First-principles data

Formula & Symmetry & Case & Method & Remark & Result \\
\hline
gaseous dicobalt octacarbonyl (Co2(CO)8) & - & Co atom (bonded to 5 C and Co; one of 2 alike), gas phase, single molecule & PBEsol ΔSCF on r2SCAN+rVV10 geometries & its calibration, in a metal, may not carry over; less sure for a transition metal in a compound & EB(Co 2p3/2) (E_vac = 0, calibrated to one experimental line) 787.26 eV \\
CHCHCHC* dissociation to CCHCHC* and H* on C54-phase TiSi₂(131) with mixed Si/Ti termination (indexed with a < b < c) & - & - & rev-vdW-DF2 & this method missed its lab check & ETS − EIS, with the adsorbed reactant as initial state 1.00 eV \\
a free-standing (110) film of 5 cation layers cut from cubic (Fm-3m) ZrO2 & - & bare, held to its symmetry & one-shot HSE06 on r2SCAN+rVV10 orbitals and geometries & not checked against measurements; keeps its phase only while its symmetry is held & surface energy σ (mean of both faces) 1.52 J/m2; energy measured from that of the bulk P21/c monoclinic structure 868.0 meV per cation \\
the gas-phase dissociative ionization e⁻ + MoF(OH) → MoF + OH⁺ + 2 e⁻ & - & - & CCSD(T)//ωB97X-D3(BJ) & not checked against measurements & 0 K thermochemical threshold energy 17.15 eV \\
CH₃CC* + O* → CH₂CC* + OH* on Mo(321) & - & - & RPBE//rev-vdW-DF2 & not checked against measurements & ΔE of reaction with adsorbates at infinite separation 0.44 eV \\
OH-terminated amorphous SiO₂ (4.1 OH nm⁻²) & - & bis(cyclopentadienyl)cobalt adsorbed on a full inhibitor layer of (dimethylamino)trimethylsilane (bound by SiMe3(NMe2) + H* → SiC3H9* + C2H7N; 2.8 per nm²), less one molecule per cell,, simulation cell cross-section 1.45 nm² & HSE06-D3(BJ)//r2SCAN+rVV10 & not checked against measurements; one patch of a glass that a learned potential made; the slab has a lower form & molecular adsorption energy (negative if bound) -0.77 eV \\
gaseous As(O)H & - & name: hydridooxoarsenic & ωB97M-V without VV10//ωB97X-D3(BJ) & not checked against measurements & average static electronic dipole polarizability 4.88 Å³ \\
OH-terminated amorphous Al₂O₃ (7.2 OH nm⁻²) & - & reaction HexSH → C6H13S* + H* (by S-H scission; HexSH = hexanethiol), simulation cell cross-section 1.11 nm² & rev-vdW-DF2//r2SCAN+rVV10 & r2SCAN+rVV10 missed its lab check on barriers; crowded by its periodic images; one patch of a glass that a learned potential made; the slab has a lower form & ΔE‡ (from the adsorbed state) 0.77 eV \\
AlH3(NMe3) adsorbed on Ru(0001), with a quarter layer of O in hcp hollows (2×2) & - & not dissociated, surface concentration 0.99E14 cm-2 & rev-vdW-DF2 & at best metastable, as a reacted form is lower in r2SCAN+rVV10 & shortest bond from adsorbate H to surface Ru 1.69 angstrom \\
HfZrO₄ & Pc & nearest-neighbor Ga_Hf–V_O pair, ferroelectric orthorhombic phase with alternating (001) planes of Hf and Zr, q = -1, at the O site neighboring 2 Hf at 2.04–2.14 Å and 1 Zr at 2.17 Å & r2SCAN & - & Q_O (Bader, single atom at r = 3.0 Å from the defect centre) -1.38 e; average partial charge from Bader analysis of 2 oxygen atoms 3.2 Å away from the defect center -1.33 e; Q_O (Bader, single atom at r = 3.3 Å from the defect centre) -1.34 e; average partial charge from Bader analysis of 2 oxygen atoms 3.4 Å away from the defect center -1.33 e; Q_Zr (Bader, single atom at r = 3.5 Å from the defect centre) 2.67 e; Q_O (Bader, single atom at r = 3.6 Å from the defect centre) -1.29 e \\
freestanding monolayer h-BN with adsorbed SiH₂I₂ & - & not dissociated, surface concentration 0.74E14 cm-2 & RPBE-D3//r2SCAN+rVV10 & not checked against measurements & adsorption energy (negative if bound) -0.39 eV \\
the reaction CH3CH(CH3)CH3* → CH3CH(CH2)CH3* + H* on Al/Ni-terminated NiAl(110) & - & - & RPBE//rev-vdW-DF2 & not checked against measurements & ΔE of reaction with adsorbates at infinite separation 1.06 eV \\
gaseous Mo(iPrCp)H & - & name: hydrido(isopropylcyclopentadienyl)molybdenum & B2GP-PLYP-D3(BJ)//ωB97X-D3(BJ) & the singlet is spin-contaminated, so the true gap is probably about twice this; a ground state's spin is unsure & S–T gap E_singlet − E_triplet (without ZPVE) 0.22 eV \\
silicon-rich hydrogenated amorphous silicon nitride (SiN:H) with 13% H (modelled as Si52N56H16) & - & reaction Si-H + HF → Si-F + H2 of one molecule with one Si-H bond, at one 1.48 Å bond picked as typical, with the attacked Si bonded to 1 H and 3 N, and the leaving H to 1 Si, at the transition state & r2SCAN+rVV10 & the glass is a bond-switching model & atoms-in-molecules (AIM) charge on the Si undergoing attack 3.04 e; Bader charge on the leaving H atom -0.54 e; net Bader charge on the reacting molecule's F -0.78 e; Bader charge of the transferred hydrogen 0.51 e \\
free-standing (110) slab of monoclinic (P21/c) HfO₂ with 8 cation layers & - & 1 HCl adsorbed on each surface per 38 Å² cell & one-shot HSE06 on r2SCAN+rVV10 orbitals and geometries & not checked against measurements & surface energy σ (mean of both faces, relative to the crystal and free HCl at 0 K) 0.53 J/m2; E_form from bulk monoclinic P21/c and free molecular HCl at 0 K 157.0 meV per cation; adsorption energy per HCl relative to the bare film (negative if favorable) -2.327 eV \\
180° DW on (110) in tetragonal PbTiO₃ & - & with a and b clamped to SrTiO3 & HSE06 on r2SCAN+rVV10 geometries & not checked against measurements & domain wall formation energy per unit area 180.5 mJ/m² \\
wurtzite AlN with 33.3% La on the cation sublattice & - & (0001) film, +1% epitaxial strain, one Al₃₂La₁₆N₄₈ SQS supercell & r2SCAN & not checked against measurements & static dielectric constant in the c-plane, strain-clamped 16.19; εzz (static, z ∥ c) at constant strain 18.50 \\
amorphous InGaZnO₄ with a low mass density of 5.24 g cm⁻³ & - & Zn atom (bonded to 4 O at 1.90 to 2.05 Å), no defects, quench #1 & HSE06 on r2SCAN geometries & such values missed their lab check; a learned potential made the glass & C_Q(⁶⁷Zn) 25.8 MHz \\
(010)-oriented monoclinic HfO₂ between two (001)-oriented TiN electrodes with O added at an areal density of 3.7 nm⁻² & - & O atom (bonded to 1 Ti at 1.93 Å and 2 Hf at 2.13 to 2.25 Å; 3.1 Å from the defect's centre; 2.1 Å into the monoclinic HfO2(010) from the electrode's outer plane) at O on N's site (in the electrode's outer plane) in a stack & LAK ΔSCF on r2SCAN geometries & atoms' shifts narrowly missed their lab check; one small model of the interface; the oxide's binding energies are probably too high & EB(O 1s) relative to EF, calibrated to one measured peak 530.40 eV \\
β-Si3N4 & P63/m & vacancy of N, charge +2, spin 1/2, on the N site with 3 Si at a mean 1.73 Å, about Cs symmetry, nucleus: N with 3 Si at 1.68 to 1.76 Å, 1.68 Å from the atom with the most spin, mean of 2 alike & r2SCAN on HSE06 geometries & this charge is never the stable one; in a test radical the isotropic part was over 25% off the all-electron value & isotropic hyperfine parameter A_iso of ¹⁴N 14.0 MHz; nitrogen-14 anisotropic hyperfine parameter (A∥ − a)/2 2.31 MHz \\
bare TiN(100) versus amorphous SiO2 with 4.1 OH per nm² & - & initial uptake of MoOCl4 after the inhibitor butanethiol (100 Pa; a layer with a one-molecule gap in each cell wherever it stays), precursor at 10 Pa & transition-state theory on rev-vdW-DF2//r2SCAN+rVV10 (no better than guessing on published processes) & this method missed its lab check on sticking probabilities; first steps on ideal surfaces, not a film's selectivity; one patch of a glass that a learned potential made; the limits are for a further step that takes 1 s or no time; the slab has a lower form; this approach missed its lab check on selectivity; uptake on TiN(100) is rough & lower limit of log10 of the uptake rate on TiN(100) over that on SiO₂ at 250 °C -3.7; lower limit of log10 of the uptake rate on TiN(100) over that on SiO₂ at 400 °C -5.9; lower limit of log10 of the uptake rate on TiN(100) over that on SiO₂ at 550 °C -7.3; upper-bound log10 uptake-rate ratio TiN(100)/SiO₂ at 250 °C 2.1; upper-bound log10 uptake-rate ratio TiN(100)/SiO₂ at 400 °C 1.7; upper-bound log10 uptake-rate ratio TiN(100)/SiO₂ at 550 °C 1.3 \\
bare rutile TiO2(110) & - & reaction Hf(NMe2)4 → Hf(NMe2)3* + NMe2* (dissociative adsorption), periodic surface cell, 1.15 nm² & HSE06-D3(BJ)//r2SCAN+rVV10 & not checked against measurements; sensitive to the slab's thickness & energy change on going from the separated reactants to the product -3.40 eV; reaction energy relative to the separated reactants, product at the best site found -4.48 eV \\
the bcc Mo(110) / 7.2 C atoms per nm² / hcp Ru(0001) junction & - & listed from the bottom up, matched at 14:15 surface cells, strained by up to 1.4%, each crystal's close-packed rows turned from the last one's by 11° & LAK + Landauer transport & the same calculation in r2SCAN missed its lab check on sharp joins of pure metals; an idealized interface; a lower structure may exist & areal resistance 1.25 fΩ m²; ⟨R⟩ for electrons impinging from the bottom Mo lead 55.8 %; R̄ (incident from top Ru) 70.0 %; Landauer G/A 0.5034 ×10¹⁵ S/m² \\
cyclo[CCH(O)CH₂CH₂CCHCH₂CH](ads) + O(ads) → cyclo[CCH(O)CH₂CH₂CCHCHCH](ads) + OH(ads) on Rh(111) & - & - & harmonic transition-state theory on r2SCAN+rVV10//rev-vdW-DF2 & the same calculation in rev-vdW-DF2 missed its lab check on barriers; the slab's lower magnetic state isn't used & log10(kf/s⁻¹) at 200 °C, per site at unit coverages -0.3; log10(kf/s⁻¹) at 300 °C, per site at unit coverages 2.1; log10(kf/s⁻¹) at 400 °C, per site at unit coverages 3.8; 300 °C reverse rate constant per site at unit coverages, log10(k/s⁻¹) -2.9 \\